DFT results

Q: What does PBE0-D3(BJ)//ωB97X-D3(BJ) give for gaseous CoH(iPr-amd) (name: (N,N'-diisopropylacetamidinato)hydridocobalt) (remark: not checked against measurements; the double hybrid and the other functionals disagree)?
A: The vertical electron affinity is 0.42 eV.

Q: What does r2SCAN ΔSCF on r2SCAN+rVV10 geometries give for a Ti atom (in C6H18N3Ti; bonded to 3 N, and to O of the surface) of the adsorbed product of the step O-H* + Ti(NMe2)4 → O-Ti(NMe2)3* + HNMe2 on hydroxyl-terminated bixbyite Y₂O₃(111) with 3.1 bridging OH groups per square nanometer (coverage 0.52 per nm²) (remark: not checked against measurements; the product may have lower forms; less sure, as electrons probably drifted into a level that the hole pulls down; less sure for a transition metal in a compound)?
A: The core-level Ti 2p3/2 binding-energy shift (relative to Ti bonded to 4 N in gaseous Ti(NMe2)4) is -0.32 eV and the final-state (screening) part of the Ti 2p3/2 shift (relative to Ti bonded to 4 N in gaseous Ti(NMe2)4) is -0.59 eV.

Q: What does PBEsol on HSE06 geometries give for the Ta–H complex (Ta_Hf–Hᵢ) in m-HfO₂ (charge +1, spin 1/2, about C1 symmetry, nucleus: Hf with 7 O at 2.04 to 2.24 Å, 3.41 Å from the atom with the most spin) (remark: hardly checked against measurements for such a metal; this charge is never the stable one; the isotropic part lacks core polarization)?
A: The isotropic ¹⁷⁷Hf hyperfine coupling a is 9.80 MHz and the axial ¹⁷⁷Hf hyperfine coupling b (A∥ = a + 2b) is -0.24 MHz.

Task: estimate the TASK result for interstitial C near the interface of SiO₂ on the polar faces of 4H-SiC (2.1 Å into the amorphous SiO2 from interface 1, the Si face, (0001), of 4H-SiC against SiO2, bonded to 1 O at charge +2, bonded to 1 H + 1 O + 1 Si at charge -1) (remark: one site in one model; a metastable level in HSE06; its rebonding leaves an atom further out short of a bond; the defect moves or rebonds away from this site; its depth differs with its charge; the same calculation in HSE06 missed its lab check).
Answer: transition level above valence band of 4H-SiC (+2/+1) 1.35 eV